IrGe (F$\bar{4}$3m)
functional: SCAN
remark: doubtful: it includes the strain energy of another functional's geometry
energy per atom referenced to the Pnma structure: 524.5 meV/atom

In$_8$N$_3$As$_4$Bi (P3m1)
functional: OFR2
theoretical E$_{gap}$: 0.0 eV

Hf5Ni3 (P4/mmm)
functional: BEEF-vdW
electronic density of states near the Fermi level (within about 0.2 eV): 0.923 states/eV per atom

IrCo4 (I4/m)
functional: r²SCAN
remark: doubtful: it includes the strain energy of another functional's geometry
E$_{form}$: 0.0 eV per atom

NaYCo$_4$O$_8$ (F$\bar{4}$3m), -3% biaxial strain parallel to (001)
functional: LDA
theoretical lowest direct band-gap energy E$_{dir}$: 0.805 eV

TiZrCN (R3m)
functional: GGA-PBEsol
E$_{form}$: -1.4 eV per atom

SrPbZr$_3$O$_8$ (Cm)
functional: LDA
remark: doubtful: it includes the strain energy of another functional's geometry
E$_{form}$: -3.4 eV per atom

SnTiMoSe$_6$ (P3m1), with the lattice vectors of SnZrMoSe$_6$
functional: HSE
remark: doubtful
largest on-site spin moment: 0.116 μ_B